DFT results

Crystal; Symmetry; System; Theory; Remark; Result
sillenite-type Bi12GeO20(211) surface; -; -; r2SCAN meta-GGA; -; surface energy 0.59 J/m²
Bi24Sb2O41; P222; -; r2SCAN meta-GGA; without LO-TO splitting; highest zone-center phonon 716 cm⁻¹
tetragonal BaSc2O2 (barium scandium oxide); #139; (105) surface; r2SCAN+rVV10; perhaps lowered by a distortion; surface energy 0.79 J/m²
hexagonal Mo-Ni compound Mo4Ni3; #191; -; r2SCAN meta-GGA; -; formation energy 0.04 eV per atom
triclinic Ag2HgGeTeS3; #1; -; r2SCAN+rVV10; -; formation energy -0.22 eV per atom
monoclinic CsPN2; #15; -; r2SCAN meta-GGA; -; "density 4.02 g/cm³; energy above competing phases -31 meV/atom; cohesive energy 4.09 eV/atom"
orthorhombic K2Zn6O7 (potassium zinc oxide); #58; -; r2SCAN meta-GGA; -; "shear modulus 38 GPa; Young's modulus 102 GPa"
MgTe; Fm-3m; -; r2SCAN meta-GGA; -; bulk modulus 50 GPa
Co2Al2Si; P-3m1; -; r2SCAN meta-GGA; -; volume 12.7 Å³ per atom
monoclinic Ca2Ge3O8; #12; -; HSE06 hybrid DFT; -; calculated band gap 5.03 eV
monoclinic RhSbAs; #14; bands: hse06, direction: fastest, kelvin: 300, field: 100, length: 50, height: 0.085; ensemble Monte Carlo (on r2SCAN's valleys corrected by HSE06, with an input set by hand); with an input chosen by hand; electron mobility along the field by Monte Carlo 510 cm²/(V s)
orthorhombic Sr3LaMnCrO8; #38; -; r2SCAN+U; -; "largest atomic moment 2.51 μB; magnetisation 0.00 T; lead of parallel spins over the best other order -89 meV per magnetic atom"
VO2(M1); #14; -; r2SCAN, for the best-conducting or the mean polarisation; -; energy of the lowest plasmon for the best-conducting or the mean polarisation 1.69 eV
orthorhombic YCrB4 (yttrium chromium boride); #55; -; r2SCAN meta-GGA; -; bulk modulus 203 GPa
cubic Sc-Fe-Co compound ScFeCo2; #225; -; r2SCAN meta-GGA; -; formation energy -0.19 eV per atom
orthorhombic LaAuO3 (lanthanum gold oxide); #57; -; r2SCAN meta-GGA; -; magnetic moment 0.00 μB per atom